DFT results

LAK on r2SCAN geometries gives an O atom (bonded to 2 In and 1 Ga; 3.59 Å from the defect) at an O vacancy holding one H (charge +1; as H on metal; the missing O was bonded to 2 Ga and 2 Zn; nearest metals Zn at 1.7 Å, Ga at 1.7 Å, Ga at 2.3 Å, Zn at 2.6 Å and Zn at 3.6 Å) in amorphous InGaZnO$_{4}$ (remark: such values missed their lab check; a learned potential made the glass) a quadrupole coupling C_Q of ¹⁷O of 3.02 MHz. LAK on r2SCAN geometries gives an O atom (bonded to 2 In and 1 Zn; 3.56 Å from the defect) at an O vacancy holding two H (charge 0; as two H on metals; the missing O was bonded to 2 In and 1 Ga; nearest metals In at 1.8 Å, Ga at 1.8 Å, In at 2.3 Å, Ga at 3.1 Å and Ga at 3.2 Å) in a-In–Ga–Zn–O with cation ratio In:Ga:Zn = 1:3:2 (remark: such values missed their lab check; a learned potential made the glass) a quadrupole coupling C_Q of ¹⁷O of 5.78 MHz. r2SCAN with semicore states gives an O atom (bonded to 2 In, 1 Ga and 1 Zn at 1.90 to 2.36 Å) in amorphous In-Ga-Zn oxide (In:Ga:Zn = 2:2:1) (defect-free, quenched sample 3) (remark: such values missed their lab check; a learned potential made the glass) a quadrupole coupling C_Q of ¹⁷O of -1.64 MHz. LAK on r2SCAN geometries predicts that an O atom (bonded to 3 In and 1 Ga; 3.88 Å from the defect) at an O vacancy (charge +2; the missing O was bonded to 3 In and 1 Ga; nearest metals Ga at 2.1 Å, In at 2.4 Å, In at 2.6 Å, Ga at 3.2 Å and In at 3.3 Å) in amorphous In-Ga-O with In:Ga = 2:1 (remark: such values missed their lab check; a learned potential made the glass) has a quadrupole coupling C_Q of ¹⁷O of -1.15 MHz. LAK on r2SCAN geometries predicts that an O atom (bonded to 4 Zn at 1.95 to 2.09 Å) in amorphous Ga-Zn-O with Ga:Zn = 1:5 (defect-free, quenched sample 2) (remark: such values missed their lab check; a learned potential made the glass; the sign means little, as η is near 1) has a quadrupole coupling C_Q of ¹⁷O of -1.89 MHz. LAK on r2SCAN geometries gives an O atom (bonded to 3 In; 1.80 Å from the defect) at interstitial H (charge +1; as a hydroxyl; nearest metals Zn at 2.3 Å, In at 2.6 Å, In at 2.6 Å, Zn at 2.6 Å and In at 2.9 Å) in amorphous In-Zn-O with In:Zn = 2:1 (remark: such values missed their lab check; a learned potential made the glass) a quadrupole coupling C_Q of ¹⁷O of 3.22 MHz. HSE06 on r2SCAN geometries gives an O atom (bonded to 3 Ga at 1.88 to 1.96 Å) in amorphous In-Ga oxide (In:Ga = 1:2) (defect-free, quenched sample 1) (remark: such values missed their lab check; a learned potential made the glass) a quadrupole coupling C_Q of ¹⁷O of 6.32 MHz. LAK on r2SCAN geometries predicts that an O atom (bonded to 3 In and 1 Ga; to 2 In and 1 Ga without the defect; 3.32 Å from the defect) at interstitial H (charge +1; as a hydroxyl; nearest metals In at 2.7 Å, In at 2.7 Å, Ga at 2.8 Å, In at 2.8 Å and In at 2.9 Å) in amorphous In-Ga-O with In:Ga = 1:1 (remark: such values missed their lab check; a learned potential made the glass; includes a lasting rearrangement of the glass) has a quadrupole coupling C_Q of ¹⁷O of -1.87 MHz. LAK on r2SCAN geometries gives an O atom (neighbours Zn at 1.92 Å (which has 4 O), In at 2.18 Å (6 O), In at 2.23 Å (5 O), In at 2.38 Å (3 O); 3.76 Å from the defect) at an O vacancy (charge 0; the missing O was bonded to 2 In and 1 Zn; nearest metals In at 1.7 Å, Zn at 2.0 Å, In at 2.2 Å, In at 3.1 Å and Zn at 3.8 Å) in amorphous In-Zn-O with In:Zn = 1:1 (remark: such values missed their lab check; a learned potential made the glass) a quadrupole coupling C_Q of ¹⁷O of -1.36 MHz and a field-gradient asymmetry η of 0.21. HSE06 on r2SCAN geometries gives an O atom (bonded to 3 In; 3.10 Å from the defect) at interstitial H (charge -1; as H on metal; nearest metals Ga at 1.6 Å, In at 2.2 Å, Ga at 3.0 Å, Zn at 3.0 Å and Ga at 3.3 Å) in amorphous In-Ga-Zn oxide (In:Ga:Zn = 2:3:1) (remark: such values missed their lab check; a learned potential made the glass; usually not the lowest form at this charge; includes a lasting rearrangement of the glass) a quadrupole coupling C_Q of ¹⁷O of 6.49 MHz. r2SCAN with semicore states gives an O atom (bonded to 2 Ga and 1 Zn at 1.84 to 1.97 Å) in a-In–Ga–Zn–O with cation ratio In:Ga:Zn = 1:2:1 (defect-free, quenched sample 2) (remark: such values missed their lab check; a learned potential made the glass; the sign means little, as η is near 1) a quadrupole coupling C_Q of ¹⁷O of 5.50 MHz. HSE06 on r2SCAN geometries predicts that an O atom (bonded to 1 In and 3 Zn; 3.13 Å from the defect) at an O vacancy (charge 0; the missing O was bonded to 2 In and 2 Zn; nearest metals Zn at 1.6 Å, Zn at 1.8 Å, In at 1.9 Å, In at 2.8 Å and Zn at 2.9 Å) in amorphous In-Zn-O with In:Zn = 1:3 (remark: such values missed their lab check; a learned potential made the glass) has a quadrupole coupling C_Q of ¹⁷O of 3.63 MHz. LAK on r2SCAN geometries gives an O atom (bonded to 1 In, 1 Ga and 2 Zn; 3.13 Å from the defect) at interstitial H (charge -1; as a hydroxyl; nearest metals Zn at 2.3 Å, Zn at 2.3 Å, Ga at 2.5 Å, Ga at 2.8 Å and In at 3.0 Å) in amorphous In-Ga-Zn oxide (In:Ga:Zn = 1:1:2) (remark: such values missed their lab check; a learned potential made the glass; metals trap two of the electrons, and in HSE06 such forms are almost never as stable as charge +1) a quadrupole coupling C_Q of ¹⁷O of -1.90 MHz. r2SCAN gives an O atom (bonded to 4 In; 3.77 Å from the defect) at an O vacancy holding two H (charge +2; as one H on metal and a hydroxyl; the missing O was bonded to 4 In; nearest metals In at 1.9 Å, In at 2.2 Å, In at 2.3 Å, In at 2.5 Å and In at 3.7 Å) in amorphous In$_{2}$O$_{3}$ (remark: such values missed their lab check; a learned potential made the glass) a quadrupole coupling C_Q of ¹⁷O of -2.98 MHz and a field-gradient asymmetry η of 0.53. LAK on r2SCAN geometries gives an O atom (bonded to 2 Ga and 1 Zn; 3.00 Å from the defect) at an O vacancy (charge 0; the missing O was bonded to 2 In and 1 Ga; nearest metals Ga at 1.6 Å, In at 1.7 Å, In at 2.2 Å, Zn at 3.8 Å and In at 3.9 Å) in a-In–Ga–Zn–O with cation ratio In:Ga:Zn = 2:1:1 (remark: such values missed their lab check; a learned potential made the glass; the sign means little, as η is near 1) a quadrupole coupling C_Q of ¹⁷O of 4.45 MHz. LAK on r2SCAN geometries predicts that an O atom (bonded to 3 Ga; 3.04 Å from the defect) at an O vacancy holding one H (charge -1; as H on metal; the missing O was bonded to 3 Ga; nearest metals Ga at 1.5 Å, Ga at 1.7 Å, Ga at 2.1 Å, Ga at 3.2 Å and Ga at 3.4 Å) in amorphous Ga-Zn-O with Ga:Zn = 5:1 (remark: such values missed their lab check; a learned potential made the glass; metals trap two of the electrons, and in HSE06 such forms are almost never as stable as charge +1) has a quadrupole coupling C_Q of ¹⁷O of 4.33 MHz.